Calculated properties

formula; space group; case; method; remark; result
CdPt6Sc; P4/mmm; -; HSEsol; without LO-TO splitting; highest zone-center phonon frequency 260 cm⁻¹
Ta2Pb3NaO9; P-3m1; -; BEEF-vdW; -; theoretical band gap 0.00 eV
Eu2H3I; P-3m1; -; r²SCAN; -; lowest optical phonon at the zone centre (negative if imaginary) 73.18 cm⁻¹
VPt2S6; R-3; spins alternating (10-10) planes; r2SCAN+rVV10; doubtful: the gap is so narrow that the bands may be crossed or inverted; theoretical band gap 0.08 eV
La6As2SbBi3; C2/m; -; TM; doubtful: it includes the strain energy of another functional's geometry; formation energy -1.27 eV per atom
C6H16O14; P-1; at 1 GPa; G0W0+BSE; -; "binding energy of the lowest direct exciton 1.221 eV; refractive index at 589 nm with excitons 1.615"
CrNb3Zr2; R-3m; -; PET-OMat-S (machine-learned potential); -; volume 19.1 Å³ per atom
CuTcF6; R-3; +1.5% biaxial strain parallel to (0001), zero out-of-plane strain; SevenNet-0 (machine-learned potential); -; "energy relative to the unstrained cell 0.550 meV/atom; mean in-plane stress, positive in tension 0.405 GPa"
C14H24Ge2; C2/m; -; GW (G₀W₀@r2SCAN); -; theoretical band gap 7.44 eV
Co2Ta; Fd-3m; +1.5% isotropic strain within the (001) plane; MS0; -; "density of states within about 0.2 eV of the Fermi level 0.791 states/eV per atom; spin polarisation near the Fermi level 42.39 %; largest spin moment on one atom 1.285 μB"
Ga2TlAg3S6; I-4; -; PET-OMAD-S (machine-learned potential); -; volume 22.2 Å³ per atom
C2H4N2O2; P21/c; -; LAK; -; hole mass (harmonic mean over directions) 2.488 m_e
MoP2; C2/m; uniaxial strain ε = -2.4% along [001]; LDA; -; volume 14.0 Å³ per atom
Bi2FeIrO8; Cmmm; -; r²SCAN; -; "density of states within about 0.4 eV of the Fermi level 0.325 states/eV per atom; spin polarisation near the Fermi level -49.83 %; largest spin moment on one atom 3.969 μB"
Rh4Co4W; Cm; -1% isotropic strain within the (100) plane; SevenNet-0 (machine-learned potential); -; volume 12.7 Å³ per atom
La2AsN; P4/mmm; +2.4% uniaxial strain along [110]; HSEsol; doubtful: the gap is so narrow that the bands may be crossed or inverted; theoretical band gap 0.09 eV
Li2IrMg; P4/mmm; -; optB86b-vdW; doubtful; "density of states within about 0.2 eV of the Fermi level 0.456 states/eV per atom; mean Fermi velocity 5.525 10⁵ m/s"
GaFe4Ti3; P4/mmm; -; PET-OMat-S (machine-learned potential); -; "shear modulus (Hill average) 94.68 GPa; Young's modulus (Hill average) 240.1 GPa; elastic constant C11 320.5 GPa; elastic constant C12 98.55 GPa; elastic constant C13 94.15 GPa; elastic constant C33 339.0 GPa"
Li2CsBr3; P-4m2; -; HSE06; -; theoretical band gap 5.77 eV
TaRuPb2O6; P4/mmm; -; SevenNet-l3i5 (machine-learned potential); -; bulk modulus 166 GPa
AlKSe2; I4/mcm; -; revTPSS; -; mean electron effective mass 0.23 electron masses
ZnHF; Pmn21; same cell size and shape as MgHF; HSE06; -; "theoretical smallest direct gap 4.435 eV; median energy of the optical transitions 8.008 eV"
MoTa2Si2; P4/mbm; -; r²SCAN; -; formation energy -0.52 eV per atom
Ga3NiCo2; P4/mmm; -1.5% biaxial strain parallel to (001), zero out-of-plane strain; r²SCAN; -; "mean distance to the nearest neighbour 2.448 Å; shortest distance from Ga to its first shell of neighbours 2.439 Å; longest distance from Ga to its first shell of neighbours 3.100 Å"